We ran vdW-DF-C09 on the point defect P(S) in HNaS (R3m, #160) (1 in 12) (remark: doubtful: it includes the strain energy of another functional's geometry) and found that its energy of substitution is 3.0 eV.
When In substituting for Mo in ZrNbMoN3 (P-3m1) (1 in 8) is calculated with r2SCAN+D3(BJ), the energy of substitution is 2.2 eV.